Computed values

With r2SCAN, we obtain for Be4B6O12Se (space group I-43m) a shear modulus of 140 GPa and a Young's modulus of elasticity of 342 GPa.

Calculations on Zr5Mo (space group C2/m) (spin-orbit: if heavy) with r2SCAN yield a logarithmic average phonon frequency ω_log in r2SCAN, including any spin-orbit correction of 12.8 meV, a defect-free London length λL calculated with r2SCAN, including the spin-orbit correction if any of 73 nm, a superconducting coherence length in the clean limit of 25 nm, a relative spread of the superconducting gap over the Fermi surface (r2SCAN, with any SOC correction) of 32 % and a product λ⟨ω²⟩ of EPC constant and mean square phonon frequency in r2SCAN, with any SOC correction of 204 meV².

With r2SCAN, we obtain for BeCdSn2P4 (space group I-4) a ρ of 4.44 g cm⁻³, a formation energy ΔEcp relative to the most competing phases of 28 meV per atom and an energy of cohesion of 3.33 eV atom⁻¹.

With HSE06 with spin-orbit coupling where it matters, at 300 K, we obtain for Ca2HfSnN4 (space group R-3m) a density of states effective mass for electrons mde with the HSE06 hybrid functional of 1.27 m_e.